* amorphous In-Zn oxide (In:Zn = 1:5), O atom (bonded to 1 In and 3 Zn; 3.98 Å from the defect) at an O vacancy holding one H (charge +1; as H on metal; the missing O was bonded to 2 In and 1 Zn; nearest metals Zn at 2.0 Å, In at 2.1 Å, In at 2.5 Å, Zn at 2.8 Å and Zn at 3.2 Å): HSE06 on r2SCAN geometries (remark: such values missed their lab check; a learned potential made the glass) ¹⁷O quadrupole coupling constant (C_Q) -3.82 MHz
* In-Ga-Zn oxide (amorphous, 1:3:6 metal atomic ratio), O atom (bonded to 1 In and 3 Zn; to 1 In and 2 Zn without the defect; 2.60 Å from the defect) at an O vacancy with one H 2.9 Å away (charge -1; as H on metal; the missing O was bonded to 1 Ga and 2 Zn; the metals nearest to the vacant site are Ga at 1.5 Å, Zn at 1.7 Å, Zn at 1.8 Å, Zn at 2.7 Å and Ga at 3.3 Å): LAK on r2SCAN geometries (remark: such values missed their lab check; a learned potential made the glass; metals trap two of the electrons, and in HSE06 such forms are almost never as stable as charge +1) ¹⁷O quadrupole coupling constant (C_Q) 2.18 MHz
* In-Ga-Zn oxide (amorphous, 1:4:1 metal atomic ratio), O atom (bonded to 1 In, 1 Ga and 1 Zn; 2.74 Å from the defect) at an O vacancy holding one H (charge +1; as H on metal; the missing O was bonded to 1 In, 1 Ga and 1 Zn; nearest metals Ga at 1.9 Å, In at 2.1 Å, Zn at 2.2 Å, Ga at 3.5 Å and Zn at 3.6 Å): r²SCAN (remark: such values missed their lab check; a learned potential made the glass) ¹⁷O quadrupole coupling constant (C_Q) 4.88 MHz, electric field gradient asymmetry parameter 0.66
* In-Ga-Zn oxide (amorphous, 3:2:1 metal atomic ratio), O atom (bonded to 3 In; 3.24 Å from the defect) at interstitial H (charge -1; as a hydroxyl; nearest metals Ga at 2.6 Å, Ga at 2.6 Å, In at 2.6 Å, Ga at 2.6 Å and In at 2.7 Å): HSE06 on r2SCAN geometries (remark: such values missed their lab check; a learned potential made the glass; it may ionize in a larger cell; metals trap two of the electrons, and in HSE06 such forms are almost never as stable as charge +1) ¹⁷O quadrupole coupling constant (C_Q) 4.54 MHz
* amorphous indium zinc oxide with an atomic In:Zn ratio of 2:1, O atom (bonded to 3 In and 1 Zn; 3.72 Å from the defect) at an O vacancy (charge +2; the missing O was bonded to 3 In; nearest metals In at 2.1 Å, In at 2.5 Å, In at 2.8 Å, Zn at 3.0 Å and Zn at 3.3 Å): HSE06 on r2SCAN geometries (remark: such values missed their lab check; a learned potential made the glass; includes a lasting rearrangement of the glass) ¹⁷O quadrupole coupling constant (C_Q) 3.70 MHz
* In-Ga-Zn oxide (amorphous, 3:1:1 metal atomic ratio), O atom (bonded to 3 In; to 4 In without the defect; 2.21 Å from the defect) at an O vacancy (charge +2; the missing O was bonded to 1 In, 1 Ga and 1 Zn; nearest metals In at 2.1 Å, Ga at 2.1 Å, Zn at 2.4 Å, In at 3.2 Å and Ga at 3.3 Å): r²SCAN (remark: such values missed their lab check; a learned potential made the glass) ¹⁷O quadrupole coupling constant (C_Q) 5.36 MHz, electric field gradient asymmetry parameter 0.61
* amorphous indium zinc oxide with an atomic In:Zn ratio of 1:1, O atom (bonded to 3 In and 1 Zn; 3.10 Å from the defect) at an O vacancy holding two H (charge +2; as one H on metal and a hydroxyl; the missing O was bonded to 2 In and 2 Zn; nearest metals Zn at 1.9 Å, In at 2.1 Å, Zn at 2.6 Å, In at 3.0 Å and In at 3.6 Å): HSE06 on r2SCAN geometries (remark: such values missed their lab check; a learned potential made the glass; the sign means little, as η is near 1) ¹⁷O quadrupole coupling constant (C_Q) 3.86 MHz
* amorphous indium zinc oxide with an atomic In:Zn ratio of 5:1, O atom (bonded to 2 In and 2 Zn; 3.15 Å from the defect) at interstitial H (charge +1; as a hydroxyl; nearest metals Zn at 2.4 Å, In at 2.6 Å, Zn at 2.7 Å, In at 2.7 Å and In at 2.8 Å): r²SCAN (remark: such values missed their lab check; a learned potential made the glass; the sign means little, as η is near 1) ¹⁷O quadrupole coupling constant (C_Q) 2.56 MHz, electric field gradient asymmetry parameter 0.92
* amorphous indium gallium oxide with an atomic In:Ga ratio of 1:1, O atom (bonded to 3 In; 3.33 Å from the defect) at an O vacancy (charge 0; the missing O was bonded to 3 In and 1 Ga; nearest metals In at 1.7 Å, Ga at 1.8 Å, In at 2.2 Å, In at 2.6 Å and Ga at 3.0 Å): HSE06 on r2SCAN geometries (remark: such values missed their lab check; a learned potential made the glass) ¹⁷O quadrupole coupling constant (C_Q) 5.52 MHz
* Ga$_2$O$_3$ in the amorphous phase, O atom (bonded to 3 Ga at 1.86 to 1.94 Å) (the lower in coupling of 2 such), defect-free, quenched sample 6: LAK on r2SCAN geometries (remark: such values missed their lab check; a learned potential made the glass) ¹⁷O quadrupole coupling constant (C_Q) 5.16 MHz
* amorphous In-Ga oxide (In:Ga = 3:1), O atom (bonded to 2 In and 1 Ga; 3.00 Å from the defect) at an O vacancy (charge 0; the missing O was bonded to 2 In and 1 Ga; nearest metals In at 1.6 Å, Ga at 1.6 Å, In at 2.3 Å, In at 3.2 Å and Ga at 3.5 Å): LAK on r2SCAN geometries (remark: such values missed their lab check; a learned potential made the glass) ¹⁷O quadrupole coupling constant (C_Q) 4.63 MHz
* In$_2$O$_3$ in the amorphous phase, O atom (bonded to 4 In; 2.85 Å from the defect) at interstitial H (charge +1; as a hydroxyl; nearest metals In at 2.5 Å, In at 2.6 Å, In at 2.7 Å, In at 2.8 Å and In at 2.9 Å): LAK on r2SCAN geometries (remark: such values missed their lab check; a learned potential made the glass) ¹⁷O quadrupole coupling constant (C_Q) -0.57 MHz
* amorphous indium gallium oxide with an atomic In:Ga ratio of 1:5, O atom (bonded to 3 Ga at 1.81 to 2.06 Å), defect-free, quenched sample 3: LAK on r2SCAN geometries (remark: such values missed their lab check; a learned potential made the glass) ¹⁷O quadrupole coupling constant (C_Q) 4.76 MHz
* a-InGaZnO$_4$ obtained at a quenching rate of 3 K ps⁻¹, O atom (bonded to 3 In; 2.22 Å from the defect) at interstitial H (charge -1; as a hydroxyl; nearest metals Zn at 2.5 Å, In at 2.6 Å, In at 2.7 Å, In at 2.7 Å and In at 2.7 Å): HSE06 on r2SCAN geometries (remark: such values missed their lab check; a learned potential made the glass; metals trap two of the electrons, and in HSE06 such forms are almost never as stable as charge +1; includes a lasting rearrangement of the glass) ¹⁷O quadrupole coupling constant (C_Q) 5.29 MHz
* In-Ga-Zn oxide (amorphous, 2:1:1 metal atomic ratio), O atom (bonded to 4 In; 3.11 Å from the defect) at an O vacancy with one H 2.6 Å away (charge -1; as H on metal; the missing O was bonded to 3 In; the metals nearest to the vacant site are In at 1.7 Å, In at 1.8 Å, In at 2.3 Å, In at 3.1 Å and Ga at 3.4 Å): r²SCAN (remark: such values missed their lab check; a learned potential made the glass; it may ionize in a larger cell; metals trap two of the electrons, and in HSE06 such forms are almost never as stable as charge +1) ¹⁷O quadrupole coupling constant (C_Q) 2.78 MHz, electric field gradient asymmetry parameter 0.81
* In-Ga-Zn oxide (amorphous, 1:3:2 metal atomic ratio), O atom (neighbours Ga at 1.88 Å (which has 5 O), Zn at 1.99 Å (4 O), Ga at 2.09 Å (4 O), In at 2.24 Å (6 O); 3.84 Å from the defect) at interstitial H (charge -1; as H on metal; nearest metals Ga at 1.8 Å, In at 1.9 Å, Ga at 3.1 Å, Ga at 3.3 Å and Ga at 3.3 Å): LAK on r2SCAN geometries (remark: such values missed their lab check; a learned potential made the glass; usually not the lowest form at this charge; includes a lasting rearrangement of the glass) ¹⁷O quadrupole coupling constant (C_Q) 2.74 MHz, electric field gradient asymmetry parameter 0.56
* amorphous gallium zinc oxide with an atomic Ga:Zn ratio of 1:1, O atom (bonded to 2 Ga and 1 Zn; 2.68 Å from the defect) at interstitial H (charge -1; as H on metal; nearest metals Ga at 1.6 Å, Zn at 2.1 Å, Ga at 2.9 Å, Zn at 3.0 Å and Zn at 3.3 Å): r²SCAN (remark: such values missed their lab check; a learned potential made the glass; usually not the lowest form at this charge) ¹⁷O quadrupole coupling constant (C_Q) 6.34 MHz, electric field gradient asymmetry parameter 0.46
* amorphous indium zinc oxide with an atomic In:Zn ratio of 1:3, O atom (bonded to 1 In and 3 Zn; 3.37 Å from the defect) at an O vacancy (charge +2; the missing O was bonded to 4 Zn; nearest metals Zn at 2.2 Å, Zn at 2.4 Å, Zn at 2.5 Å, Zn at 2.8 Å and Zn at 3.5 Å): r²SCAN (remark: such values missed their lab check; a learned potential made the glass) ¹⁷O quadrupole coupling constant (C_Q) 3.24 MHz, electric field gradient asymmetry parameter 0.70
* In-Ga-Zn oxide (amorphous, 2:3:1 metal atomic ratio), O atom (bonded to 1 In and 2 Ga; 3.36 Å from the defect) at interstitial H (charge -1; as H on metal; nearest metals In at 1.7 Å, In at 3.0 Å, Ga at 3.1 Å, Ga at 3.3 Å and Ga at 3.6 Å): LAK on r2SCAN geometries (remark: such values missed their lab check; a learned potential made the glass; usually not the lowest form at this charge) ¹⁷O quadrupole coupling constant (C_Q) 4.09 MHz
* amorphous In-Ga oxide (In:Ga = 1:2), O atom (bonded to 1 In and 3 Ga; 3.56 Å from the defect) at an O vacancy holding one H (charge -1; as H on metal; the missing O was bonded to 3 In and 1 Ga; nearest metals Ga at 1.8 Å, In at 2.2 Å, In at 2.4 Å, In at 2.7 Å and Ga at 2.8 Å): HSE06 on r2SCAN geometries (remark: such values missed their lab check; a learned potential made the glass; metals trap two of the electrons, and in HSE06 such forms are almost never as stable as charge +1; includes a lasting rearrangement of the glass) ¹⁷O quadrupole coupling constant (C_Q) -3.15 MHz
* amorphous Ga-Zn oxide (Ga:Zn = 1:5), O atom (bonded to 4 Zn; 2.85 Å from the defect) at an O vacancy holding one H (charge +1; as H on metal; the missing O was bonded to 1 Ga and 3 Zn; nearest metals Zn at 1.9 Å, Ga at 2.0 Å, Zn at 2.0 Å, Zn at 2.4 Å and Zn at 3.1 Å): HSE06 on r2SCAN geometries (remark: such values missed their lab check; a learned potential made the glass; the sign means little, as η is near 1) ¹⁷O quadrupole coupling constant (C_Q) -3.29 MHz
* In-Ga-Zn oxide (amorphous, 2:1:3 metal atomic ratio), O atom (bonded to 3 Zn; 3.60 Å from the defect) at an O vacancy (charge +2; the missing O was bonded to 2 In and 1 Zn; nearest metals Zn at 2.3 Å, In at 2.3 Å, In at 2.8 Å, In at 3.1 Å and In at 3.2 Å): HSE06 on r2SCAN geometries (remark: such values missed their lab check; a learned potential made the glass) ¹⁷O quadrupole coupling constant (C_Q) 4.95 MHz
* In-Ga-Zn oxide (amorphous, 2:1:2 metal atomic ratio), O atom (bonded to 1 In, 1 Ga and 2 Zn at 1.96 to 2.18 Å), defect-free, quenched sample 5: r2SCAN with semicore states (remark: such values missed their lab check; a learned potential made the glass) ¹⁷O quadrupole coupling constant (C_Q) -1.94 MHz
* amorphous indium zinc oxide with an atomic In:Zn ratio of 1:2, O atom (bonded to 2 In and 2 Zn; 3.26 Å from the defect) at an O vacancy holding two H (charge 0; as two H on metals; the missing O was bonded to 2 In and 1 Zn; nearest metals Zn at 1.8 Å, In at 1.9 Å, In at 2.4 Å, In at 3.1 Å and Zn at 3.6 Å): r²SCAN (remark: such values missed their lab check; a learned potential made the glass) ¹⁷O quadrupole coupling constant (C_Q) 1.20 MHz, electric field gradient asymmetry parameter 0.58
* In-Ga-Zn oxide (amorphous, 1:1:2 metal atomic ratio), O atom (bonded to 1 In, 1 Ga and 1 Zn at 1.86 to 2.07 Å), defect-free, quenched sample 7: LAK on r2SCAN geometries (remark: such values missed their lab check; a learned potential made the glass) ¹⁷O quadrupole coupling constant (C_Q) 3.01 MHz
* In-Ga-Zn oxide (amorphous, 5:1:3 metal atomic ratio), O atom (bonded to 4 In; 3.61 Å from the defect) at an O vacancy holding one H (charge -1; as H on metal; the missing O was bonded to 2 In and 2 Zn; nearest metals In at 1.7 Å, In at 2.0 Å, Zn at 2.3 Å, Zn at 2.9 Å and Ga at 3.6 Å): HSE06 on r2SCAN geometries (remark: such values missed their lab check; a learned potential made the glass; it may ionize in a larger cell; metals trap two of the electrons, and in HSE06 such forms are almost never as stable as charge +1; the sign means little, as η is near 1) ¹⁷O quadrupole coupling constant (C_Q) 2.36 MHz
* amorphous gallium zinc oxide with an atomic Ga:Zn ratio of 5:1, O atom (bonded to 3 Ga; 3.12 Å from the defect) at an O vacancy holding one H (charge -1; as H on metal; the missing O was bonded to 3 Ga; nearest metals Ga at 1.8 Å, Ga at 1.8 Å, Ga at 2.5 Å, Ga at 3.4 Å and Ga at 3.7 Å): LAK on r2SCAN geometries (remark: such values missed their lab check; a learned potential made the glass; metals trap two of the electrons) ¹⁷O quadrupole coupling constant (C_Q) 6.12 MHz
* amorphous Ga-Zn oxide (Ga:Zn = 2:1), O atom (bonded to 2 Ga and 1 Zn; 3.90 Å from the defect) at interstitial H (charge -1; as a hydroxyl; nearest metals Ga at 2.4 Å, Ga at 2.6 Å, Ga at 2.9 Å, Zn at 3.0 Å and Ga at 3.1 Å): HSE06 on r2SCAN geometries (remark: such values missed their lab check; a learned potential made the glass; metals trap two of the electrons; the sign means little, as η is near 1) ¹⁷O quadrupole coupling constant (C_Q) 5.54 MHz
* amorphous indium gallium oxide with an atomic In:Ga ratio of 2:1, O atom (bonded to 2 In and 1 Ga; 3.02 Å from the defect) at interstitial H (charge +1; as a hydroxyl; nearest metals Ga at 2.6 Å, In at 2.7 Å, In at 2.8 Å, In at 2.8 Å and Ga at 3.1 Å): HSE06 on r2SCAN geometries (remark: such values missed their lab check; a learned potential made the glass) ¹⁷O quadrupole coupling constant (C_Q) 3.27 MHz